Calculated properties

When Y3OsO7 (C2221) is calculated with DFT-r2SCAN, the Y 4d PDOS per atom integrated over occupied states is 1.1, the yttrium 4d band centre (filled states only, valence band top at zero) is -3.53 eV, the Os 5d PDOS per atom integrated over occupied states is 5.2, the osmium 5d band centre (filled states only, valence band top at zero) is -4.32 eV, the O 2p PDOS per atom integrated over occupied states is 4.9 and the oxygen 2p band centre (filled states only, valence band top at zero) is -3.25 eV.
We ran DFT-r2SCAN on CaNi<sub>4</sub>Y (F-43m, no. 216) and found that its bulk modulus −V(∂P/∂V) is 114 GPa.
When C<sub>8</sub>H<sub>4</sub>N<sub>2</sub> (Pmn2<sub>1</sub>, no. 31) is calculated with r2SCAN+rVV10, the density-of-states mass of conduction electrons is 5.0 m₀, the CB effective density of states at room temperature is 2.8e+20 cm⁻³, the splitting between the lowest and second-lowest conduction bands is 0.00 eV, the hole eff. mass is 3.2 m₀, the hole DOS effective mass is 6.5 m₀ and the effective DOS N<sub>v</sub> (T = 300 K) is 4.2e+20 cm⁻³.
When beta-FeKO<sub>4</sub>Si is calculated with r2SCAN+U shifted to the HSE06 gap, the long-wavelength refractive index is 1.65, the optical dielectric constant is 2.73, the real part of the complex refractive index at 589 nm is 1.68, the birefringence in the long-wavelength limit is 0.004, the Δn at 589 nm is 0.009 and the Abbe's number is 29.
When CuO<sub>9</sub>Se<sub>3</sub> (Cc, no. 9) is calculated with r2SCAN+U, the saturation magnetisation μ_0M_s is 0.058 T.
We ran r2SCAN with spin–orbit coupling on gallium antimonate (Cmmm, no. 65) and found that its VB spin splitting is 0.00 meV, its valence-band spin-splitting strength α<sub>v</sub> is 0.00 eV Å, its spin-orbit-induced spin splitting in the conduction band is 0.00 meV and its SOC-induced spin-splitting parameter α (conduction band) is 0.00 eV Å.
When HfN<sub>5</sub>Ti<sub>5</sub> (C2/m, no. 12) is calculated with DFT-r2SCAN, the C46 is -3.1 GPa.
When FeV<sub>2</sub>W (Pmma, no. 51) is calculated with DFT-r2SCAN, the Fermi-level density of states g(E<sub>F</sub>) in the presence of SOC is 0.69 per eV per atom and the atomization energy per atom with SOC is 5.40 eV/atom.